DFT results

Zn₃PdPt₂Zr₃ (P6̄2m), (101̄0) surface, 12.4 Å thin film; r2SCAN meta-GGA; calculated band gap: 0.00 eV
Y2AuP2O (C2/m), S substituting for O, 1 in 6; HSE06 hybrid DFT; substitution energy: 3.28 eV
Si₄CGe₃ (I4̄2m), carbon-site nitrogen, 1 of 8 replaced; DFT (PBEsol) (remark: doubtful); substitution energy: -0.55 eV
Ga₄Al₂NP₃As₂ (Pm); r2SCAN meta-GGA; volume: 19.4 Å³/atom
Y₂Ge₃ (Immm), (001) surface, 8.3 Å thin film; HSE06 hybrid DFT (remark: doubtful: it includes the strain energy of another functional's geometry); surface energy: 1.81 J/m2
RuHfSi (Pnma), (010) surface, 4.0 Å thin film; DFT (PBEsol); density of states within about 0.2 eV of the Fermi level: 0.974 states/eV per atom
ordered Sr₃Al₀.₅Ga₁.₅As₄ (P1); PET-OMAD-S+D3(BJ) (machine-learned potential); shear modulus (Hill average): 28.23 GPa; Young's modulus (Hill average): 71.17 GPa; highest zone-centre vibration of the computed cell: 339.5 cm⁻¹; energy of mixing from Sr3Ga2As4 and Sr3Al2As4 in the C2/c structure: -0.427 meV/atom; Poisson's ratio (Hill average): 0.261; longitudinal speed of sound in a polycrystal: 4.181 km/s
BiNbZr₃ (C2/m); SevenNet-0 (machine-learned potential) (remark: doubtful: it relaxed to a cell whose proportions differ from the given one's by over 8%); shear modulus (Hill average): 17.15 GPa; Young's modulus (Hill average): 48.53 GPa; Poisson's ratio (Hill average): 0.415; longitudinal speed of sound in a polycrystal: 3.789 km/s; transverse speed of sound in a polycrystal: 1.446 km/s; elastic Debye temperature: 171.0 K